1. parallel bilayer of Bi2SeTe2 in AbCaB CaBcA stacking, site letters run upward through the stack, cations lowercase and anions uppercase: optB86b-vdW (remark: not checked against measurements) interlayer C-mode frequency (rigid-layer approximation) 13.5 1/cm, layer-breathing phonon frequency with the layers treated as rigid 18.0 1/cm
2. parallel bilayer of Sb2Te3 in AbCaB AbCaB stacking, site letters run upward through the stack, cations lowercase and anions uppercase: optB86b-vdW (remark: not checked against measurements) interlayer C-mode frequency (rigid-layer approximation) 10.1 1/cm, layer-breathing phonon frequency with the layers treated as rigid 21.1 1/cm